Calculated properties

Cs2Ce2SeS3 (P3m1)
functional: r²SCAN+rVV10
effective density of states in the valence band at 300 K: 1.7e+21 per cm³
energy offset ΔE to the next same-spin valence band: 1.91 eV
energy separation between the spin-up and spin-down valence-band maxima: 0.02 eV

Rb2Pa2S5 (No. 64)
functional: r²SCAN+rVV10
effective density of states in the valence band at 300 K: 1.2e+20 per cm³
energy offset ΔE to the next same-spin valence band: 0.12 eV
energy separation between the spin-up and spin-down valence-band maxima: 1.70 eV

Na2Ag2US4 (No. 12)
functional: r2SCAN meta-GGA
effective density of states in the valence band at 300 K: 1.2e+20 per cm³
energy offset ΔE to the next same-spin valence band: 0.38 eV
energy separation between the spin-up and spin-down valence-band maxima: 1.02 eV

RbTiCl4 (No. 15)
functional: r²SCAN+U+rVV10
effective density of states in the valence band at 300 K: 1e+20 per cm³
energy offset ΔE to the next same-spin valence band: 0.02 eV
energy separation between the spin-up and spin-down valence-band maxima: 1.50 eV